Calculations on the gas-phase reaction Hf(vinyl)4 → HfH(vinyl)3 + C2H2 with PBE0-D3(BJ)//ωB97M-V (remark: not checked against measurements; the saddle lies below the separated products) yield a one-step activation enthalpy at 298 K of 179.3 kJ mol⁻¹.